Simulation summary

1. monoclinic hafnia (P2$_{1}$/c, #14), vacancy–vacancy defect pair (Va$_{O}$–Va$_{O}$), charge -1, spin 1/2, on the O site with 4 Hf at a mean 2.20 Å and the O site with 4 Hf at a mean 2.20 Å, about Ci symmetry, nucleus: Hf with 6 O at 2.04 to 2.26 Å, 3.32 Å from the atom with the most spin, mean of 2 alike: r²SCAN on HSE06 geometries (remark: hardly checked against measurements for such a metal; the orbital term is left out, and may be large; the isotropic part lacks core polarization) A$_{iso}$(¹⁷⁷Hf) -14.2 MHz, ¹⁷⁷Hf anisotropic hyperfine parameter b (A∥ = a + 2b) 2.87 MHz